tungsten monocarbide (P6̄m2), isolated [21̄1̄0] wire in vacuum, 1.21 nm in diameter,, 32 atoms per unit cell, composition W₁₆C₁₆ / r²SCAN (remark: not checked against measurements; magnetic here, unlike the bulk, perhaps spuriously) / energy per atom relative to the bulk crystal at 0 K: 0.919 eV atom⁻¹ / excess energy per unit nominal surface area at 0 K: 4.25 J m-2
Al3Sc (Pm-3m), free-standing 0.95 nm diameter [110] nanowire, 24 atoms per repeat, as Al18Sc6 / r²SCAN (remark: not checked against measurements) / energy per atom relative to the bulk crystal at 0 K: 0.702 eV atom⁻¹ / excess energy per unit nominal surface area at 0 K: 1.57 J m-2
columbium (Im3̄m), isolated [100] wire in vacuum, 0.79 nm in diameter,, 9 atoms in one repeat length / PBEsol on rescaled r2SCAN geometries (remark: not checked against measurements) / energy per atom relative to the bulk crystal at 0 K: 1.448 eV atom⁻¹ / excess energy per unit nominal surface area at 0 K: 2.57 J m-2
Cu (Fm-3m), free-standing 1.79 nm thick (100) film, 10 atomic layers / r²SCAN (remark: not checked against measurements) / energy per atom relative to the bulk crystal at 0 K: 0.136 eV atom⁻¹ / excess energy per unit nominal surface area at 0 K: 1.71 J m-2